Computed values

r2SCAN ΔSCF on r2SCAN+rVV10 geometries gives a surface Cu atom (bonded to 8 Cu, and to Si of the adsorbate; 0.1 Å above the adsorbate-free surface's top heavy atom; one of 2 alike) beside the adsorbed product of the step SiMe3(NMe2) → SiMe3* + NMe2* on bare Cu(100) (coverage 0.99 per nm²) (remark: its lab check passed, but had no case like this; the product may have lower forms) a core-level Cu 2p3/2 binding energy (from the Fermi level, calibrated to one measured line) of 932.70 eV, a core-level Cu 2p3/2 binding-energy shift (relative to the substrate's own line) of -0.10 eV, an initial-state part of the Cu 2p3/2 shift (relative to the substrate's own line) of -0.27 eV and a final-state (screening) part of the Cu 2p3/2 shift (relative to the substrate's own line) of 0.17 eV.